Computed values

orthorhombic TbScO3 (Pnma) by r²SCAN → rms displacement u_rms of O along [100] at T = 298 K 0.076 Å, rms displacement u_rms of O along [010] at T = 298 K 0.088 Å, root mean square atomic displacement (O, ∥ c, 298 K) 0.079 Å
monoclinic MgRuO4 (P21/c) by r²SCAN → rms displacement u_rms of O along [100] at T = 298 K 0.076 Å, rms displacement u_rms of O along [010] at T = 298 K 0.080 Å, root mean square atomic displacement (O, ∥ c, 298 K) 0.076 Å
rhombohedral Ba3YScS6 (R-3c) by r2SCAN+rVV10 → root mean square atomic displacement (S, ∥ c, 298 K) 0.088 Å, rms thermal displacement of S atoms normal to the c axis at 298 K 0.098 Å
orthorhombic Ba2CaF6 (Immm) by r²SCAN → rms displacement u_rms of Ba along [100] at T = 298 K 0.091 Å, rms displacement u_rms of Ba along [010] at T = 298 K 0.089 Å, root mean square atomic displacement (Ba, ∥ c, 298 K) 0.089 Å, rms displacement u_rms of Ca along [100] at T = 298 K 0.114 Å, rms displacement u_rms of Ca along [010] at T = 298 K 0.100 Å, root mean square atomic displacement (Ca, ∥ c, 298 K) 0.086 Å
tetragonal Zr2Co (I4/mcm) by r²SCAN → root mean square atomic displacement (Zr, ∥ c, 298 K) 0.077 Å, rms thermal displacement of Zr atoms normal to the c axis at 298 K 0.088 Å, root mean square atomic displacement (Co, ∥ c, 298 K) 0.079 Å, rms thermal displacement of Co atoms normal to the c axis at 298 K 0.093 Å
tetragonal Ti5Si3 (I4/mcm) by r²SCAN → root mean square atomic displacement (Ti, ∥ c, 298 K) 0.067 Å, rms thermal displacement of Ti atoms normal to the c axis at 298 K 0.066 Å, root mean square atomic displacement (Si, ∥ c, 298 K) 0.074 Å, rms thermal displacement of Si atoms normal to the c axis at 298 K 0.064 Å
orthorhombic Cs3TaSe4 (Pnma) by r2SCAN+rVV10 → rms displacement u_rms of Cs along [100] at T = 298 K 0.172 Å, rms displacement u_rms of Cs along [010] at T = 298 K 0.209 Å, root mean square atomic displacement (Cs, ∥ c, 298 K) 0.170 Å, rms displacement u_rms of Ta along [100] at T = 298 K 0.127 Å, rms displacement u_rms of Ta along [010] at T = 298 K 0.158 Å, root mean square atomic displacement (Ta, ∥ c, 298 K) 0.126 Å
orthorhombic Gd7LuO12 (I212121) by r²SCAN → rms displacement u_rms of O along [100] at T = 298 K 0.078 Å, rms displacement u_rms of O along [010] at T = 298 K 0.077 Å, root mean square atomic displacement (O, ∥ c, 298 K) 0.078 Å
monoclinic BaV3O8 (P21/m) by r2SCAN+U → rms displacement u_rms of Ba along [100] at T = 298 K 0.117 Å, rms displacement u_rms of Ba along [010] at T = 298 K 0.121 Å, root mean square atomic displacement (Ba, ∥ c, 298 K) 0.116 Å, rms displacement u_rms of V along [100] at T = 298 K 0.073 Å, rms displacement u_rms of V along [010] at T = 298 K 0.074 Å, root mean square atomic displacement (V, ∥ c, 298 K) 0.087 Å
monoclinic NaCu2(SeO4)2(OH)2 (C2/m) by r²SCAN → rms displacement u_rms of O along [100] at T = 298 K 0.126 Å, rms displacement u_rms of O along [010] at T = 298 K 0.121 Å, root mean square atomic displacement (O, ∥ c, 298 K) 0.133 Å
M'-fergusonite HoTaO4 by r²SCAN → rms displacement u_rms of Ho along [100] at T = 298 K 0.060 Å, rms displacement u_rms of Ho along [010] at T = 298 K 0.063 Å, root mean square atomic displacement (Ho, ∥ c, 298 K) 0.061 Å, rms displacement u_rms of Ta along [100] at T = 298 K 0.055 Å, rms displacement u_rms of Ta along [010] at T = 298 K 0.058 Å, root mean square atomic displacement (Ta, ∥ c, 298 K) 0.052 Å
trigonal Ba3Sc2WO9 (P-3m1) by r²SCAN → root mean square atomic displacement (Ba, ∥ c, 298 K) 0.078 Å, rms thermal displacement of Ba atoms normal to the c axis at 298 K 0.079 Å, root mean square atomic displacement (Sc, ∥ c, 298 K) 0.061 Å, rms thermal displacement of Sc atoms normal to the c axis at 298 K 0.062 Å, root mean square atomic displacement (W, ∥ c, 298 K) 0.051 Å, rms thermal displacement of W atoms normal to the c axis at 298 K 0.052 Å
La3MnAlSe7 (P63) by r2SCAN+rVV10 → root mean square atomic displacement (La, ∥ c, 298 K) 0.107 Å, rms thermal displacement of La atoms normal to the c axis at 298 K 0.094 Å, root mean square atomic displacement (Mn, ∥ c, 298 K) 0.107 Å, rms thermal displacement of Mn atoms normal to the c axis at 298 K 0.109 Å, root mean square atomic displacement (Al, ∥ c, 298 K) 0.087 Å, rms thermal displacement of Al atoms normal to the c axis at 298 K 0.102 Å
monoclinic Hg2WO4 (C2/c) by r2SCAN+rVV10 → rms displacement u_rms of O along [100] at T = 298 K 0.118 Å, rms displacement u_rms of O along [010] at T = 298 K 0.110 Å, root mean square atomic displacement (O, ∥ c, 298 K) 0.119 Å
orthorhombic ordered Mg0.5Cd0.5S (Pna21) by r²SCAN → rms displacement u_rms of Mg along [100] at T = 298 K 0.115 Å, rms displacement u_rms of Mg along [010] at T = 298 K 0.115 Å, root mean square atomic displacement (Mg, ∥ c, 298 K) 0.120 Å, rms displacement u_rms of Cd along [100] at T = 298 K 0.126 Å, rms displacement u_rms of Cd along [010] at T = 298 K 0.124 Å, root mean square atomic displacement (Cd, ∥ c, 298 K) 0.130 Å
rhombohedral La2CuFeO6 (R-3) by r2SCAN+U → root mean square atomic displacement (La, ∥ c, 298 K) 0.078 Å, rms thermal displacement of La atoms normal to the c axis at 298 K 0.072 Å, root mean square atomic displacement (Cu, ∥ c, 298 K) 0.057 Å, rms thermal displacement of Cu atoms normal to the c axis at 298 K 0.056 Å, root mean square atomic displacement (Fe, ∥ c, 298 K) 0.059 Å, rms thermal displacement of Fe atoms normal to the c axis at 298 K 0.059 Å
SrGe2O5 (Cmce) by r²SCAN → rms displacement u_rms of O along [100] at T = 298 K 0.082 Å, rms displacement u_rms of O along [010] at T = 298 K 0.079 Å, root mean square atomic displacement (O, ∥ c, 298 K) 0.084 Å
orthorhombic NbCoGe (Pnma) by r²SCAN → rms displacement u_rms of Nb along [100] at T = 298 K 0.058 Å, rms displacement u_rms of Nb along [010] at T = 298 K 0.067 Å, root mean square atomic displacement (Nb, ∥ c, 298 K) 0.062 Å, rms displacement u_rms of Co along [100] at T = 298 K 0.064 Å, rms displacement u_rms of Co along [010] at T = 298 K 0.065 Å, root mean square atomic displacement (Co, ∥ c, 298 K) 0.063 Å
orthorhombic Ca5Sb2Te2 (Cmce) by r2SCAN+rVV10 → rms displacement u_rms of Ca along [100] at T = 298 K 0.106 Å, rms displacement u_rms of Ca along [010] at T = 298 K 0.116 Å, root mean square atomic displacement (Ca, ∥ c, 298 K) 0.115 Å, rms displacement u_rms of Sb along [100] at T = 298 K 0.100 Å, rms displacement u_rms of Sb along [010] at T = 298 K 0.090 Å, root mean square atomic displacement (Sb, ∥ c, 298 K) 0.089 Å
monoclinic Cu6Sn5 by r²SCAN → rms displacement u_rms of Cu along [100] at T = 298 K 0.092 Å, rms displacement u_rms of Cu along [010] at T = 298 K 0.102 Å, root mean square atomic displacement (Cu, ∥ c, 298 K) 0.104 Å, rms displacement u_rms of Sn along [100] at T = 298 K 0.097 Å, rms displacement u_rms of Sn along [010] at T = 298 K 0.092 Å, root mean square atomic displacement (Sn, ∥ c, 298 K) 0.095 Å
orthorhombic LiFeSe4O10 (Pnc2) by r2SCAN+U → rms displacement u_rms of Li along [100] at T = 298 K 0.135 Å, rms displacement u_rms of Li along [010] at T = 298 K 0.143 Å, root mean square atomic displacement (Li, ∥ c, 298 K) 0.135 Å, rms displacement u_rms of Fe along [100] at T = 298 K 0.087 Å, rms displacement u_rms of Fe along [010] at T = 298 K 0.084 Å, root mean square atomic displacement (Fe, ∥ c, 298 K) 0.079 Å
orthorhombic ZnMnGeO4 (Pnma) by r2SCAN+U → rms displacement u_rms of Zn along [100] at T = 298 K 0.106 Å, rms displacement u_rms of Zn along [010] at T = 298 K 0.085 Å, root mean square atomic displacement (Zn, ∥ c, 298 K) 0.079 Å, rms displacement u_rms of Mn along [100] at T = 298 K 0.076 Å, rms displacement u_rms of Mn along [010] at T = 298 K 0.086 Å, root mean square atomic displacement (Mn, ∥ c, 298 K) 0.085 Å
CaFeOSe (Cmc21) by r²SCAN → rms displacement u_rms of O along [100] at T = 298 K 0.101 Å, rms displacement u_rms of O along [010] at T = 298 K 0.096 Å, root mean square atomic displacement (O, ∥ c, 298 K) 0.091 Å, rms displacement u_rms of Se along [100] at T = 298 K 0.095 Å, rms displacement u_rms of Se along [010] at T = 298 K 0.106 Å, root mean square atomic displacement (Se, ∥ c, 298 K) 0.089 Å
trigonal Ba3Si6O12N2 (P-3) by r²SCAN → root mean square atomic displacement (Ba, ∥ c, 298 K) 0.095 Å, rms thermal displacement of Ba atoms normal to the c axis at 298 K 0.096 Å, root mean square atomic displacement (Si, ∥ c, 298 K) 0.073 Å, rms thermal displacement of Si atoms normal to the c axis at 298 K 0.065 Å, root mean square atomic displacement (O, ∥ c, 298 K) 0.086 Å, rms thermal displacement of O atoms normal to the c axis at 298 K 0.093 Å